{"compound": "monoclinic zirconium dioxide", "system": "Pb_Zr, charge 0, atom: Zr with 7 O at 2.05 to 2.28 Å, 3.5 Å from the defect", "method": "r²SCAN", "Bader charge of Zr (ground state) [e]": 2.66, "change in the Bader charge of Zr (from the perfect crystal) [e]": 0.00}